Computed values

crystal, space group, case, theory, remark, result
Ag₆BiSbS₄Se₄, P1, -, DFT-LDA, -, average DOS within approximately ±0.4 eV of the Fermi level 0.369 states/eV per atom
Co₅Al₆, Immm, under uniaxial strain of +0.8% in the [100] direction, r²SCAN+rVV10, -, average DOS within approximately ±0.4 eV of the Fermi level 0.397 states/eV per atom
Ti₄SnSe₆Te₄, P3m1, with the lattice vectors of Hf₄SnSe₆Te₄, HSE06 hybrid DFT, -, average DOS within approximately ±0.4 eV of the Fermi level 0.239 states/eV per atom
Au₃CoSn₃, R-3, -, r2SCAN meta-GGA, -, average DOS within approximately ±0.4 eV of the Fermi level 0.425 states/eV per atom; spin polarization near the Fermi level -16.91 %; max. atomic spin moment ms 1.653 Bohr magnetons
Y2Ni6AlTl3, C2/m, +2% biaxial strain in the (100) plane, MS0, -, average DOS within approximately ±0.4 eV of the Fermi level 0.822 states/eV per atom
RuSi2, Immm, -, rSCAN, -, average DOS within approximately ±0.4 eV of the Fermi level 0.201 states/eV per atom
Mg₂Hg₂Zn₃CuS₈, Pm, with the lattice vectors of Mg₂Hg₂Zn₃CdS₈, optB88-vdW, -, average DOS within approximately ±0.4 eV of the Fermi level 0.320 states/eV per atom
VNiSi, Pnma, (010)-plane biaxial strain: -1%, r2SCAN meta-GGA, -, average DOS within approximately ±0.4 eV of the Fermi level 0.736 states/eV per atom; strain energy per atom 1.924 meV atom⁻¹; mean biaxial stress (tension positive) -2.515 GPa
C14 TiCr₂, P6₃/mmc, (10-10)-plane biaxial strain: -1.5%, DFT (PBEsol), -, average DOS within approximately ±0.4 eV of the Fermi level 0.737 states/eV per atom; strain energy per atom 6.470 meV atom⁻¹; mean biaxial stress (tension positive) -5.479 GPa
Au₇In₂Ga₂, C2/m, "(001) in-plane biaxial strain of -1.5%, no out-of-plane cell relaxation", DFT (PBEsol), -, average DOS within approximately ±0.4 eV of the Fermi level 0.280 states/eV per atom; strain energy per atom 7.673 meV atom⁻¹; mean biaxial stress (tension positive) -4.415 GPa
Ti₂Nb₄Mo₈AlAg, C2/m, under uniaxial strain of -1.6% in the [100] direction, DFT (PBEsol), -, average DOS within approximately ±0.4 eV of the Fermi level 0.969 states/eV per atom; strain energy per atom 3.077 meV atom⁻¹; applied uniaxial stress (σ > 0 for tension) -3.736 GPa
Ga₄Al₂N₃AsP₂, R3, "(0001) in-plane biaxial strain of +2.4%, no out-of-plane cell relaxation", r2SCAN meta-GGA, -, average DOS within approximately ±0.4 eV of the Fermi level 0.068 states/eV per atom; strain energy per atom 14.38 meV atom⁻¹; mean biaxial stress (tension positive) 5.894 GPa
Nb2Re2STe7, P3m1, -, DFT (PBEsol), -, average DOS within approximately ±0.4 eV of the Fermi level 0.775 states/eV per atom; max. atomic spin moment ms 0.306 Bohr magnetons
Mn5FeC2, Pmn21, at 2 GPa, DFT (PBEsol), -, average DOS within approximately ±0.4 eV of the Fermi level 1.139 states/eV per atom
Ir2CoZn, C2/m, spins 120° spiral, r2SCAN meta-GGA, -, average DOS within approximately ±0.4 eV of the Fermi level 1.013 states/eV per atom; max. atomic spin moment ms 1.864 Bohr magnetons
CoNi₅O₈, F-43m, (111)-plane biaxial strain: +2%, DFT (PBEsol), doubtful, average DOS within approximately ±0.4 eV of the Fermi level 0.485 states/eV per atom; spin polarization near the Fermi level -77.02 %; max. atomic spin moment ms 2.269 Bohr magnetons; strain energy per atom 6.741 meV atom⁻¹; mean biaxial stress (tension positive) 5.988 GPa
CrPt₂Cd, P4/mmm, under uniaxial strain of +2.4% in the [110] direction, DFT (PBEsol), -, average DOS within approximately ±0.4 eV of the Fermi level 0.721 states/eV per atom; max. atomic spin moment ms 2.146 Bohr magnetons; strain energy per atom 4.895 meV atom⁻¹; applied uniaxial stress (σ > 0 for tension) 4.312 GPa
Li9Mg2CdO3, P-3m1, -, r2SCAN meta-GGA, doubtful, average DOS within approximately ±0.4 eV of the Fermi level 0.379 states/eV per atom
tin ditelluride, Pa-3, -, BLYP, doubtful, average DOS within approximately ±0.4 eV of the Fermi level 0.529 states/eV per atom
La₂Fe₄AsPN₂, Amm2, ferromagnetic, optB88-vdW, -, average DOS within approximately ±0.4 eV of the Fermi level 0.785 states/eV per atom; max. atomic spin moment ms 0.007 Bohr magnetons
NbW₂MoS₈, P3m1, "+2.4% uniaxial deformation along [1-100], cell otherwise fixed", rev-vdW-DF2, -, average DOS within approximately ±0.4 eV of the Fermi level 0.202 states/eV per atom
Hf₄Zn₂Sn₅, P2/m, -, r²SCAN-L, -, average DOS within approximately ±0.4 eV of the Fermi level 0.555 states/eV per atom
SnC₉Si₂, P-4m2, -, r²SCAN-L, -, average DOS within approximately ±0.4 eV of the Fermi level 0.048 states/eV per atom
CoAu₂Cu₃Sn₆, P3m1, -, AM05, -, average DOS within approximately ±0.4 eV of the Fermi level 0.453 states/eV per atom
Hf₇AlC₂N₂, Pmm2, (001)-plane biaxial strain: +3%, r2SCAN meta-GGA, -, average DOS within approximately ±0.4 eV of the Fermi level 0.465 states/eV per atom; strain energy per atom 33.58 meV atom⁻¹; mean biaxial stress (tension positive) 11.15 GPa
Zr₂V₄TaMoGe₄, I4mm, with the lattice vectors of Zr₂Ti₄TaMoGe₄, DFT (PBEsol), -, average DOS within approximately ±0.4 eV of the Fermi level 0.612 states/eV per atom; G_VRH 58.20 GPa; Hill Young's modulus EH 153.1 GPa; c11 313.2 GPa; c12 27.19 GPa; c13 74.72 GPa
Cu₄ZnCdAl₂Te₈, Amm2, -, r2SCAN meta-GGA, -, average DOS within approximately ±0.4 eV of the Fermi level 0.467 states/eV per atom
PdSn3, Cmce, +2% biaxial strain in the (100) plane, r2SCAN meta-GGA, -, average DOS within approximately ±0.4 eV of the Fermi level 0.356 states/eV per atom; mean biaxial stress (tension positive) 2.777 GPa
CoCu₄Al₇, Cmm2, at 8 gigapascals, DFT-LDA, -, average DOS within approximately ±0.4 eV of the Fermi level 0.386 states/eV per atom
Nb₁₀Pb₇, P-31m, (0001)-plane biaxial strain: -1.6%, r²SCAN+SOC, -, average DOS within approximately ±0.4 eV of the Fermi level 0.614 states/eV per atom; strain energy per atom 6.069 meV atom⁻¹; mean biaxial stress (tension positive) -2.812 GPa
YScZnIn, P-43m, -, DFT (PBEsol), -, average DOS within approximately ±0.4 eV of the Fermi level 0.681 states/eV per atom; G_VRH 39.52 GPa; Hill Young's modulus EH 100.1 GPa; max. Γ phonon freq. (computed cell) 240.1 cm⁻¹; energy relative to the F-43m ordering -8.912 meV atom⁻¹; ν (Hill average) 0.266
TaNbCo, P4/nbm, -, optPBE-vdW, -, average DOS within approximately ±0.4 eV of the Fermi level 0.971 states/eV per atom